[WC] YBaAs (I4/mmm, No. 139) (remark: doubtful: it includes the strain energy of another functional's geometry): ΔHf = -1.01 eV atom⁻¹
[optB88-vdW] Al4Cu3Rh (P4/mmm, No. 123) (remark: doubtful: it includes the strain energy of another functional's geometry): ΔHf = -0.38 eV atom⁻¹